DFT results

Calculations on PuCo₂ (Fd3̄m, No. 227) with DFT (PBEsol) (remark: doubtful: the cell is unstable against strain in DFT) yield a bulk modulus of 130 GPa. Calculations on MnZrF₆ (R3̄, No. 148) with PBEsol+U yield a magnetic moment of 0.62 μB/atom.